Simulation summary

We ran transition-state theory on rev-vdW-DF2 with r²SCAN+rVV10's prefactor on an isolated S adatom on the bare TaC(100) surface (remark: the same calculation in r2SCAN+rVV10 missed its lab check on barriers) and found that its rate per path of hopping in the easiest direction (25 °C) is 770000 s⁻¹, its rate per path of hopping in the easiest direction (100 °C) is 1.6e+07 s⁻¹, its rate per path of hopping in the easiest direction (250 °C) is 5.3e+08 s⁻¹ and its rate per path of hopping in the easiest direction (400 °C) is 3.7e+09 s⁻¹. When one adsorbed Mg atom on an Nb(110) substrate is calculated with transition-state theory on PBEsol with r²SCAN+rVV10's prefactor (remark: the same calculation in r2SCAN+rVV10 missed its lab check on barriers; only a scale, as the barrier is under 3 kT), the rate per path of hopping in the easiest direction (100 °C) is 8.3e+10 s⁻¹, the rate per path of hopping in the easiest direction (250 °C) is 1.9e+11 s⁻¹ and the rate per path of hopping in the easiest direction (400 °C) is 3.1e+11 s⁻¹. We ran transition-state theory on rev-vdW-DF2 on one Bi atom adsorbed on the (0001) face of Ru whose fcc hollows are saturated with H (remark: the same calculation in r2SCAN+rVV10 missed its lab check on barriers; the prefactor is assumed, and may be tenfold off) and found that its rate per path of hopping in the easiest direction (25 °C) is 0.0013 s⁻¹, its rate per path of hopping in the easiest direction (100 °C) is 2.3 s⁻¹, its rate per path of hopping in the easiest direction (250 °C) is 13000 s⁻¹ and its rate per path of hopping in the easiest direction (400 °C) is 1.6e+06 s⁻¹. When a lone Pt adatom on 1.5% biaxially compressed Cu(100) is calculated with transition-state theory on PBEsol with r²SCAN+rVV10's prefactor (remark: not checked against measurements), the rate per path of hopping in the easiest direction (25 °C) is 0.00011 s⁻¹, the rate per path of hopping in the easiest direction (100 °C) is 0.22 s⁻¹, the rate per path of hopping in the easiest direction (250 °C) is 1200 s⁻¹ and the rate per path of hopping in the easiest direction (400 °C) is 150000 s⁻¹. When one adsorbed Zr atom on an Au(111) substrate is calculated with transition-state theory on PBEsol with r²SCAN+rVV10's prefactor (remark: the same calculation in r2SCAN+rVV10 missed its lab check on barriers; the adatom is metastable, as it's lower once it enters or rearranges the surface; only a scale, as the barrier is under 3 kT), the rate per path of hopping in the easiest direction (100 °C) is 2.8e+11 s⁻¹, the rate per path of hopping in the easiest direction (250 °C) is 6.1e+11 s⁻¹ and the rate per path of hopping in the easiest direction (400 °C) is 9.3e+11 s⁻¹. When one adsorbed Cl atom on an Rh(111) substrate is calculated with transition-state theory on r²SCAN+rVV10 with PBEsol's prefactor (remark: this method missed its lab check on barriers; the slab's magnetism may be an artefact), the rate per path of hopping in the easiest direction (25 °C) is 7.6e+09 s⁻¹, the rate per path of hopping in the easiest direction (100 °C) is 2.6e+10 s⁻¹ and the rate per path of hopping in the easiest direction (250 °C) is 1.1e+11 s⁻¹. We ran transition-state theory on r²SCAN+rVV10 on a single Ti adatom on bare ZrN(100) (remark: this method missed its lab check on barriers; the program warned about an electronic state) and found that its rate per path of hopping in the easiest direction (25 °C) is 2.6e-07 s⁻¹, its rate per path of hopping in the easiest direction (100 °C) is 0.0018 s⁻¹, its rate per path of hopping in the easiest direction (250 °C) is 41 s⁻¹ and its rate per path of hopping in the easiest direction (400 °C) is 11000 s⁻¹. When an adsorbed Au monomer on Ti(0001) stretched biaxially by 3% is calculated with transition-state theory on PBEsol (remark: not checked against measurements), the rate per path of hopping in the easiest direction (25 °C) is 1.5e+10 s⁻¹ and the rate per path of hopping in the easiest direction (100 °C) is 3.9e+10 s⁻¹. When one adsorbed Hf atom on an W(211) substrate is calculated with transition-state theory on r²SCAN+rVV10 with PBEsol's prefactor (remark: this method missed its lab check on barriers; the program warned about an electronic state; the slab's magnetism may be an artefact), the rate per path of hopping in the easiest direction (25 °C) is 110 s⁻¹, the rate per path of hopping in the easiest direction (100 °C) is 12000 s⁻¹, the rate per path of hopping in the easiest direction (250 °C) is 2.7e+06 s⁻¹ and the rate per path of hopping in the easiest direction (400 °C) is 5.5e+07 s⁻¹. When a single Pd adatom on θ-TaN(0001), with a full layer of NH in the places of the next N is calculated with transition-state theory on rev-vdW-DF2 (remark: the same calculation in r2SCAN+rVV10 missed its lab check on barriers; an idealized termination; only a scale, as the barrier is under 3 kT), the rate per path of hopping in the easiest direction (100 °C) is 7.1e+10 s⁻¹, the rate per path of hopping in the easiest direction (250 °C) is 1.6e+11 s⁻¹ and the rate per path of hopping in the easiest direction (400 °C) is 2.6e+11 s⁻¹. We ran transition-state theory on r²SCAN+rVV10 with RPBE's prefactor on one adsorbed Si atom on an Ni(100) substrate (remark: this method missed its lab check on barriers) and found that its rate per path of hopping in the easiest direction (25 °C) is 2.7e-05 s⁻¹, its rate per path of hopping in the easiest direction (100 °C) is 0.085 s⁻¹, its rate per path of hopping in the easiest direction (250 °C) is 850 s⁻¹ and its rate per path of hopping in the easiest direction (400 °C) is 140000 s⁻¹. When a single Si adatom on Ta(100) is calculated with transition-state theory on r²SCAN+rVV10 (remark: this method missed its lab check on barriers), the rate per path of hopping in the easiest direction (25 °C) is 2.5e-29 s⁻¹, the rate per path of hopping in the easiest direction (100 °C) is 5.5e-21 s⁻¹, the rate per path of hopping in the easiest direction (250 °C) is 1.8e-11 s⁻¹ and the rate per path of hopping in the easiest direction (400 °C) is 3.3e-06 s⁻¹.